According to DFT (PBE), ordered MoSe0.5Te1.5 [P3m1] has a hole effective mass (harmonic mean over directions) of 1.342 m0.
At the DFT (PBE) level, PtCu2 [C2/m] (+2% biaxial strain in the (001) plane) shows a cell volume per atom of 14 Å³ per atom.
According to MACE-MPA-0 (machine-learned potential), CoPd3Ge2Si2 [Pm] (remark: without LO-TO splitting) has a highest-frequency Γ mode without LO–TO splitting of 303 cm^-1.
According to DFT (PBEsol), Pt3Ag [Cmmm] (-1% uniaxial strain along [001]) has an average DOS within approximately ±0.2 eV of the Fermi level of 0.870 states/eV per atom, a strain energy of 1.445 meV/atom and a longitudinal stress in uniaxial tension (+) or compression (−) of -3.131 GPa.